## 4H-SiC (P63mc), Au on Si's site, 4H polytype, hexagonal (h) Si site, neutral, 3 unpaired electrons, averaged over directions
HSE06 (partly with r²SCAN force constants) + T-matrix and Boltzmann transport results
remark: the same calculation in r2SCAN missed its lab check; leaves out scattering by the defect's spin or reorientation; rough, as it's largely extrapolated to long waves; from a small supercell, whose images affect the defect strongly
lattice thermal conductivity at 300 K for a defect concentration of 1 × 10²¹ cm⁻³: 36.0 W/(m·K)